Computed values

| Compound | Method | Remark | Bond dissociation energy D_0 [eV] |
|---|---|---|---|
| the gas-phase dissociation MoH3 → MoH2 + H | r2SCAN-D4//ωB97X-D3(BJ) | not checked against measurements | 2.44 |
| the gas-phase dissociation ReI3 → ReI2 + I | PBE0-D3(BJ)//ωB97X-D3(BJ) | not checked against measurements | 2.22 |
| unimolecular decomposition of SiHCl$_2$I(g) to SiHCl$_2$(g) and I(g) | B2GP-PLYP-D3(BJ)//ωB97X-D3(BJ) | not checked against measurements | 3.12 |
| gas-phase dissociation InCl(OMe) → In(OMe) + Cl | ωB97M-V//ωB97X-D3(BJ) | not checked against measurements | 2.01 |
| unimolecular decomposition of WSCl$_4$(g) to WSCl$_3$(g) and Cl(g) | ωB97M-V//ωB97X-D3(BJ) | not checked against measurements | 2.76 |
| gas-phase dissociation SbMe2(NHMe) → SbMe2 + NHMe | PBE0-D3(BJ)//ωB97X-D3(BJ) | not checked against measurements | 2.38 |
| gas-phase dissociation Mo(O)MeCl → Mo(O)Me + Cl | B2GP-PLYP-D3(BJ)//ωB97X-D3(BJ) | not checked against measurements | 4.71 |
| gas-phase dissociation HfCl3(NMe2) → HfCl2(NMe2) + Cl | PBE0-D3(BJ)//ωB97X-D3(BJ) | not checked against measurements | 5.24 |
| the gas-phase dissociation Nb(OEt) → Nb + OEt | B2GP-PLYP-D3(BJ)//ωB97X-D3(BJ) | not checked against measurements; a structure keeps a stray imaginary mode | 4.33 |
| the gas-phase dissociation AlF(NH2) → AlF + NH2 | ωB97M-V//ωB97X-D3(BJ) | not checked against measurements | 2.15 |
| unimolecular decomposition of AsFBr(g) to AsBr(g) and F(g) | CCSD(T)//ωB97X-D3(BJ) | not checked against measurements | 4.28 |
| vapor-phase VO$_2$(OH) splitting into neutral VO$_2$ and OH fragments | CCSD(T)//ωB97X-D3(BJ) | not checked against measurements; some of this molecule's thresholds have a large triples correction | 4.89 |
| the gas-phase dissociation RuS2 → RuS + S | B2GP-PLYP-D3(BJ)//ωB97X-D3(BJ) | not checked against measurements; a ground state's spin is unsure | 3.95 |
| vapor-phase RhBr(CO)$_2$ splitting into neutral RhBr(CO) and CO fragments | ωB97M-V//ωB97X-D3(BJ) | not checked against measurements | 1.64 |
| gas-phase dissociation Mo(NtBu)(NMe2)2 → Mo(NMe2)2 + NtBu | B2GP-PLYP-D3(BJ)//ωB97X-D3(BJ) | not checked against measurements; a ground state's spin is unsure | 5.19 |
| unimolecular decomposition of BHBr$_2$(g) to BBr$_2$(g) and H(g) | B2GP-PLYP-D3(BJ)//ωB97X-D3(BJ) | not checked against measurements | 4.32 |